crystal & case & method & remark & result \\
\hline
hydroxyl-covered (-111) face of monoclinic-phase HfO2 with 2.3 singly coordinated and 2.3 bridging OH species per nm² & HfCl4 adsorbed on a full inhibitor layer of (dimethylamino)trimethylsilane (bound by SiMe3(NMe2) + H* → SiC3H9* + C2H7N; 3.1 per nm²), less one molecule per cell,, 1.31 nm² of surface per supercell & HSE06-D3(BJ)//r²SCAN+rVV10 & not checked against measurements; the reference layer relaxed to a lower form & molecular adsorption energy (negative if bound) -2.81 eV \\
bare W(110) & tetrakis(dimethylamido)hafnium adsorbed on a full inhibitor layer of diethyl disulfide (bound by Et2S2 → 2 C2H5S*; 2.7 per nm²), 1.48 nm² cell & optB88-vdW//r²SCAN+rVV10 & not checked against measurements & molecular adsorption energy (negative if bound) -0.94 eV \\
bare a-Al2O3 & reaction [C6H6N]* + HfCl4 → Cl* + [C6H6N]HfCl3 at a full inhibitor layer of aniline (bound by aniline → C6H6N* + H*; 2.7 per nm²), less one molecule per cell,, 1.11 nm² of surface per supercell & r²SCAN+rVV10 & not checked against measurements; one patch of a glass that a learned potential made & reaction energy (from the separated reactants to the separated products) 0.32 eV \\
Ru(0001) with 1 ML H in fcc hollow sites versus amorphous HfO2 with 6.7 OH per nm² & initial uptake of tetrakis(dimethylamido)hafnium with no inhibitor, precursor pressure of 10 Pa & transition-state theory on r²SCAN+rVV10 (no better than guessing on published processes) & this method missed its lab check on sticking probabilities; first steps on ideal surfaces, not a film's selectivity; one patch of a glass that a learned potential made; the limits are for a further step that takes 1 s or no time; this approach missed its lab check on selectivity; uptake on H-covered Ru is rough & lower limit of log10 of the uptake rate on H-covered Ru over that on HfO2 (150 °C) -5.3; lower limit of log10 of the uptake rate on H-covered Ru over that on HfO2 (250 °C) -6.7; lower limit of log10 of the uptake rate on H-covered Ru over that on HfO2 (350 °C) -6.6; upper limit of log10 of the uptake rate on H-covered Ru over that on HfO2 (150 °C) -1.2; upper limit of log10 of the uptake rate on H-covered Ru over that on HfO2 (250 °C) -2.2; upper limit of log10 of the uptake rate on H-covered Ru over that on HfO2 (350 °C) -2.8 \\
bare Mo(110) slab & Mo(CO)6 adsorbed on a full inhibitor layer of N,N-dimethylaniline (bound by PhNMe2 → C8H10N* + ½ H2; 2.0 per nm²), supercell area 1.54 nm², p_gas = 10 Pa & transition-state theory on rev-vdW-DF2//r²SCAN+rVV10 & not checked against measurements; with estimated vibrations & log10 of the equilibrium fractional coverage by the intact molecule, ignoring reactions (250 °C) -8.6 \\
amorphous Si3N4 with 4.3 NH2 and 4.3 NH per 100 Å² of surface & reaction N-H* + HfCl4 → N-HfCl3* + HCl at a full inhibitor layer of pinacolborane (bound by HBpin + H* → BC6H12O2* + H2; 1.7 per nm²), supercell area 1.16 nm², p_gas = 10 Pa & transition-state theory on ωB97M-V//r²SCAN+rVV10 & not checked against measurements; an unconfirmed saddle; its edge-sharing tetrahedra may be unusually reactive; one patch of a glass that a learned potential made; the separated products may be too high; the slab has a lower form; with estimated vibrations & log10 of the net rate per site in s⁻¹, ignoring competing reactions (150 °C) -4.5; log10 of the net rate per site in s⁻¹, ignoring competing reactions (250 °C) -1.2; log10 of the net rate per site in s⁻¹, ignoring competing reactions (350 °C) 1.1 \\
low-cristobalite SiO2(101) carrying 4.9 Si-H moieties per nm² & reaction Mo(PhEt)2 → Mo(PhEt)* + PhEt (Mo(PhEt)2 = bis(ethylbenzene)molybdenum), supercell area 1.63 nm², p_gas = 10 Pa & transition-state theory on ωB97M-V//r²SCAN+rVV10 & r2SCAN+rVV10 missed its lab check on sticking probabilities; a lower path may exist; from a constrained structure, not a true saddle; with estimated vibrations & Arrhenius activation energy of the reaction from the adsorbed state (250 °C) 2.39 eV; log10 of the rate constant of the reaction from the adsorbed state in s⁻¹ (250 °C) -9.2; log10 of the reaction probability per collision (250 °C) -21.5 \\
bare Cu(111) slab & reaction [C6H6N]* + AlCl3 → Cl* + [C6H6N]AlCl2 at a full inhibitor layer of aniline (bound by aniline → C6H6N* + ½ H2; 5.4 per nm²), less one molecule per cell,, 1.48 nm² of surface per supercell & rev-vdW-DF2//r²SCAN+rVV10 & not checked against measurements; a lower path may exist & transition-state energy (relative to the separated reactants) 0.31 eV; activation barrier (from the adsorbed state) 1.16 eV \\
O-terminated TiN(111) with 1 ML O on the sites of the next N layer and H on 1/3 of the O atoms & reaction O-H* + Hf(NMe2)4 → O-Hf(NMe2)3* + HNMe2 (Hf(NMe2)4 = tetrakis(dimethylamido)hafnium) at a full inhibitor layer of 3-hexyne (bound by hexyne + H* → C6H11*; 3.1 per nm²), supercell area 1.62 nm², p_gas = 10 Pa & transition-state theory on optB88-vdW//r²SCAN+rVV10 & not checked against measurements; from a constrained structure, not a true saddle; with estimated vibrations & Arrhenius activation energy of the reaction from the adsorbed state (250 °C) 5.88 eV; log10 of the rate constant of the reaction from the adsorbed state in s⁻¹ (250 °C) -46.7; log10 of the reaction probability per collision (250 °C) -58.3 \\
hydroxylated monoclinic ZrO2(-111), with 4.5 bridging OH per nm², carrying the product of Ru(acac)2(CO)2 → Ru(acac)(CO)2* + acac* & reaction Ru(acac)(CO)2* + H2 → RuH(CO)2* + Hacac, 1.33 nm² cell & HSE06-D3(BJ)//r²SCAN+rVV10 & not checked against measurements; a higher saddle may lie on the way; the precursor's own reaction is doubtful & activation barrier (from the adsorbed state) 1.25 eV; transition-state energy (relative to the separated reactants) 1.13 eV \\
bare Ru(0001) slab & reaction [C11H26NSi]* + HfCp(NMe2)3 → NMe2* + [C11H26NSi]Hf(C5H5)(NMe2)2* (HfCp(NMe2)3 = (cyclopentadienyl)tris(dimethylamido)hafnium) at a full inhibitor layer of (dimethylamino)dimethyl(octyl)silane (bound by SiMe2(nOct)(NMe2) → SiC12H28N* + ½ H2; 1.9 per nm²), less one molecule per cell,, 1.57 nm² of surface per supercell & optB88-vdW//r²SCAN+rVV10 & not checked against measurements; from a constrained structure, not a true saddle; the reference layer relaxed to a lower form & transition-state energy (relative to the separated reactants) 2.00 eV; activation barrier (from the adsorbed state) 3.36 eV \\
4H-SiC(0001), with one H on each top Si atom & reaction Ru(dmbd)(CO)3 → Ru(dmbd)(CO)2* + CO (Ru(dmbd)(CO)3 = tricarbonyl(2,3-dimethylbutadiene)ruthenium), 0.98 nm² cell, gas at 10 Pa & transition-state theory on r²SCAN+rVV10 & this method missed its lab check on sticking probabilities; on the hexagonally stacked one of this polytype's two terraces & log10 of the net rate per site in s⁻¹, ignoring competing reactions (150 °C) -16.5; log10 of the net rate per site in s⁻¹, ignoring competing reactions (250 °C) -13.3; log10 of the net rate per site in s⁻¹, ignoring competing reactions (350 °C) -11.2; log10 of the net rate per site in s⁻¹, ignoring competing reactions (450 °C) -9.6 \\
TiN(111) with a monolayer of O occupying the next N sites and an H:O ratio of 1:3 in that layer, versus amorphous SiO2 with 4.1 OH per nm² & initial uptake of (benzene)(1,3-cyclohexadiene)ruthenium with no inhibitor, precursor pressure of 10 Pa & transition-state theory on r²SCAN+rVV10 (no better than guessing on published processes) & this method missed its lab check on sticking probabilities; first steps on ideal surfaces, not a film's selectivity; one patch of a glass that a learned potential made; the limits are for a further step that takes 1 s or no time; the slab has a lower form; this approach missed its lab check on selectivity; uptake on SiO2 may be too low; uptake on oxidised TiN may be too low & lower limit of log10 of the uptake rate on oxidised TiN over that on SiO2 (150 °C) -12.0; lower limit of log10 of the uptake rate on oxidised TiN over that on SiO2 (250 °C) -12.1; lower limit of log10 of the uptake rate on oxidised TiN over that on SiO2 (350 °C) -12.2; upper limit of log10 of the uptake rate on oxidised TiN over that on SiO2 (150 °C) -9.3; upper limit of log10 of the uptake rate on oxidised TiN over that on SiO2 (250 °C) -4.2; upper limit of log10 of the uptake rate on oxidised TiN over that on SiO2 (350 °C) -1.1 \\
clean (010) surface of orthorhombic NiSi (Pnma, b < a and b < c) & reaction MoO2Cl2 → MoOCl2* + O* at a full inhibitor layer of aniline (bound by aniline → C6H6N* + H*; 2.7 per nm²), 1.13 nm² of surface per supercell & r²SCAN+rVV10 & not checked against measurements; the slab has a lower form & transition-state energy (relative to the separated reactants) -1.84 eV; activation barrier (from the adsorbed state) 1.26 eV; shift of the transition-state energy by the inhibitor (inhibited less uninhibited surface, each at its best site) 0.61 eV; reaction energy (from the separated reactants to the adsorbed products) -2.17 eV \\
bare TaN(100), cubic phase, distorted & bis(ethylcyclopentadienyl)ruthenium adsorbed, 1.54 nm² of surface per supercell & transition-state theory on rev-vdW-DF2//r²SCAN+rVV10 & not checked against measurements; a structure isn't fully relaxed; its electronic state is in doubt; the ideal slab's distortion is peculiar to this cell & Arrhenius activation energy of molecular desorption (250 °C) 0.82 eV; log10 of the rate constant of molecular desorption in s⁻¹ (150 °C) 7.7; log10 of the rate constant of molecular desorption in s⁻¹ (250 °C) 9.6; log10 of the rate constant of molecular desorption in s⁻¹ (350 °C) 10.9; log10 of the rate constant of molecular desorption in s⁻¹ (450 °C) 11.8 \\
amorphous Ta2O5 with 4.7 OH per nm², carrying the product of O-H* + Mo(NtBu)2(NMe2)2 → O-Mo(NtBu)2(NMe2)* + HNMe2 & reaction Mo(NtBu)2(NMe2)* + H2 → MoH(NtBu)2* + HNMe2, 1.27 nm² cell, gas at 10 Pa & transition-state theory on optB88-vdW//r²SCAN+rVV10 & not checked against measurements; one patch of a glass that a learned potential made; the reference surface relaxed to a lower form; the slab has a lower form & Arrhenius activation energy of the reaction from the adsorbed state (250 °C) 1.12 eV; log10 of the rate constant of the reaction from the adsorbed state in s⁻¹ (250 °C) -0.6; log10 of the reverse rate constant in s⁻¹ (250 °C) 1.1; Arrhenius activation energy of desorption of the gaseous product (250 °C) 1.19 eV; log10 of the rate constant of desorption of the gaseous product in s⁻¹ (250 °C) 6.0; log10 of the reaction probability per collision (250 °C) -13.5 \\
bare CoSi2(111), ending in a Si-Co-Si trilayer & reaction Ru(tmm)(CO)3 → Ru(tmm)(CO)2* + CO* (with further changes of bonds; Ru(tmm)(CO)3 = tricarbonyl(trimethylenemethane)ruthenium), 1.10 nm² cell & rev-vdW-DF2//r²SCAN+rVV10 & r2SCAN+rVV10 missed its lab check on barriers; a higher saddle may lie on the way; a lower path may exist; a lower, reacted state exists; includes a rearrangement of the surface; the adsorbed molecule has a nearly broken bond & activation barrier (from the adsorbed state) 1.03 eV \\
amorphous MoO3 with 4.1 OH per nm² (a model of molybdenum's native oxide) & reaction C2H5O* + H2 → EtOH + H* at a full inhibitor layer of ethanol (bound by EtOH + OH* → C2H5O* + H2O; 3.4 per nm²), 1.46 nm² cell & rev-vdW-DF2//r²SCAN+rVV10 & r2SCAN+rVV10 missed its lab check on layers' densities and losses; one patch of a glass that a learned potential made & activation barrier (from the adsorbed state) 1.54 eV; transition-state energy (relative to the separated reactants) 1.42 eV; reaction energy (from the separated reactants to the adsorbed products) 1.40 eV; reaction energy (from the separated reactants to the separated products) 1.66 eV; desorption energy of the gaseous product 0.26 eV \\
H-passivated Ge(100)-2×1 with each dimer atom bonded to one H & reaction Ge-H* + SiCl4 → Ge-Cl* + SiHCl3, 1.28 nm² of surface per supercell & r²SCAN+rVV10 & this method missed its lab check on barriers & activation barrier (from the adsorbed state) 1.49 eV; transition-state energy (relative to the separated reactants) 1.16 eV \\
amorphous WO3 with 4.1 OH per nm² (a model of tungsten's native oxide) & reaction O-H* + HfCl4 → O-HfCl3* + HCl at a full inhibitor layer of butylphosphonic acid (bound by BuPO3H2 + OH* → PC4H10O3* + H2O; 1.4 per nm²), less one molecule per cell,, 1.46 nm² cell & ωB97M-V//r²SCAN+rVV10 & not checked against measurements; one patch of a glass that a learned potential made & transition-state energy (relative to the separated reactants) -0.53 eV; activation barrier (from the adsorbed state) 0.70 eV; shift of the transition-state energy by the inhibitor (inhibited less uninhibited surface, each at its best site) 0.18 eV; reaction energy (from the separated reactants to the adsorbed products) -1.05 eV; reaction energy (from the separated reactants to the separated products) -0.99 eV \\
Cu2O(100) with 5.6 bridging OH per nm² (a model of copper's native oxide), carrying the product of O-H* + Mo(MeCp)(CO)2(NO) → O-Mo(CO)2(NO)* + MeCpH & reaction Mo(CO)2(NO)* + H2 → MoH(CO)2(NO)* + H* (with that H on an atom that held the fragment), 1.43 nm² of surface per supercell & HSE06-D3(BJ)//r²SCAN+rVV10 & not checked against measurements & activation barrier (from the adsorbed state) 0.93 eV; transition-state energy (relative to the separated reactants) 0.75 eV; reaction energy (from the separated reactants to the adsorbed products) -0.32 eV \\